At the r2SCAN+D3(BJ)-ATM+SOC level, Pt4Te7S (P3m1) (remark: doubtful: it includes the strain energy of another functional's geometry) shows an energy of mixing from PtS2 and PtTe2 in the P-3m1 structure of 27.44 meV/atom. According to r2SCAN+D3(BJ)-ATM+SOC, Pt2TeS3 (P-3m1) (remark: doubtful: it includes the strain energy of another functional's geometry) has an energy of mixing from PtS2 and PtTe2 in the P-3m1 structure of 31.01 meV/atom.